DFT results

| Formula | Symmetry | System | Functional | Remark | Result |
|---|---|---|---|---|---|
| CeO2 | Fm-3m | fluorite-type structure, in tension along [100], other stresses relaxed | r2SCAN | run without spin, though a magnetic state lies lower at the highest stress | strain energy (at 1% tensile strain) 1.3 meV/atom; strain energy (at 2.5% tensile strain) 8.0 meV/atom; strain energy (at 5% tensile strain) 31.4 meV/atom |
| nickel monogermanide (NiGe) | Pnma, No. 62 | MnP-type structure, axes b < a < c, in shear on (010) along [001], other stresses relaxed | r2SCAN | - | strain energy (at 1.4% shear strain) 0.7 meV/atom; strain energy (at 3.5% shear strain) 4.1 meV/atom; strain energy (at 7% shear strain) 14.8 meV/atom; strain energy (at 8.8% shear strain) 21.7 meV/atom; strain energy (at 9.2% shear strain) 23.5 meV/atom; strain energy (at 9.6% shear strain) 25.2 meV/atom |
| Si2N2O | Cmc21 | sinoite structure, axes c < b < a, in tension along [100], other stresses relaxed | r2SCAN | - | strain energy (at 1% tensile strain) 1.1 meV/atom; strain energy (at 2.5% tensile strain) 6.8 meV/atom; strain energy (at 5% tensile strain) 27.1 meV/atom; strain energy (at 7.5% tensile strain) 60.7 meV/atom; strain energy (at 10% tensile strain) 107.1 meV/atom; strain energy (at 12.5% tensile strain) 165.7 meV/atom |
| beryllium telluride (BeTe) | F-43m, No. 216 | in tension along [100], other stresses relaxed | r2SCAN | - | strain energy (at 1% tensile strain) 0.6 meV/atom; strain energy (at 2.5% tensile strain) 3.6 meV/atom; strain energy (at 5% tensile strain) 14.3 meV/atom; strain energy (at 7.5% tensile strain) 32.2 meV/atom; strain energy (at 10% tensile strain) 57.1 meV/atom; strain energy (at 12.5% tensile strain) 88.9 meV/atom |
| Be | P63/mmc | in tension along [10-10], other stresses relaxed | r2SCAN | - | strain energy (at 15% tensile strain) 137.6 meV/atom; strain energy (at 17.5% tensile strain) 176.3 meV/atom; strain energy (at 20% tensile strain) 215.8 meV/atom; strain energy (at 22.5% tensile strain) 255.2 meV/atom; strain energy (at 25% tensile strain) 294.1 meV/atom; strain energy (at 27.5% tensile strain) 332.1 meV/atom |
| BN | P63/mmc | layered hexagonal structure, in tension along [10-10], other stresses relaxed | r2SCAN+rVV10 | - | strain energy (at 15% tensile strain) 425.4 meV/atom; strain energy (at 17.5% tensile strain) 544.8 meV/atom; strain energy (at 20% tensile strain) 664.3 meV/atom; strain energy (at 22.5% tensile strain) 777.1 meV/atom |
| cadmium(II) selenide (CdSe) | P6₃mc, No. 186 | wurtzite structure, in shear on (10-10) along [-12-10], other stresses relaxed | r2SCAN | - | strain energy (at 21% shear strain) 47.6 meV/atom; strain energy (at 24.5% shear strain) 61.2 meV/atom; strain energy (at 28% shear strain) 75.3 meV/atom; strain energy (at 31.5% shear strain) 89.3 meV/atom; strain energy (at 35% shear strain) 102.5 meV/atom |
| elemental phosphorus (P) | Cmce, No. 64 | black-phosphorus-type structure, axes a < c < b, in shear on (010) along [101], other stresses relaxed | r2SCAN+rVV10 | - | strain energy (at 15.8% shear strain) 7.7 meV/atom; strain energy (at 17.5% shear strain) 9.2 meV/atom |